hexagonal antiperovskite Ba3SbN / r2SCANh / magnetization M 0.00 μB/atom
Hg2ZnTe3 (Cc) / r2SCANh / magnetization M 0.00 μB/atom
GdMnO4 (I4_1/amd) / HSE06 / calculated minimum direct energy gap 3.31 eV
Y2MgSe4 spinel / r2SCAN / mass density 4.37 g/cm3 / formation energy with respect to competing phases 2 meV/atom / atomisation energy per atom 4.85 eV/atom
Si2Te (Cmcm) / r2SCAN+D4 / magnetization M 0.00 μB/atom
V4SiC3(10-12) surface (P6_3/mmc) / r2SCAN / work function Φ 3.89 eV
Hf5Ge3 (P63/mcm) / RPBE (remark: −1.22 eV and −1.11 eV on other faces) / energy of hydrogen adsorption with the revised Perdew–Burke–Ernzerhof (RPBE) functional -1.361 eV
Ce3Cu4Ge4(011) surface (Immm) / r2SCAN / surface energy per unit area 1.14 J/m^2
Ni7Si (Fm-3m) / r2SCAN / shear modulus of elasticity 105 GPa / modulus of elasticity 272 GPa
YRuB2 (Pnma) / r2SCAN / crystal elongation from the Wulff construction 1.09 / flatness of the equilibrium crystal shape 1.081 / relative area of the most exposed facet family in the Wulff construction 25 % / weighted surface energy γ̄ (Wulff shape) 1.99 J/m^2 / formation energy at a particle size of 5 nm -0.454 eV/atom / equilibrium morphology sphericity 0.95
Ba3Ag2S4 (C2/c) / r2SCAN / atomic volume 28.1 Å³/atom
germanium(IV) sulfide (P2_1/c) / rev-vdW-DF2 / magnetization M 0.00 μB/atom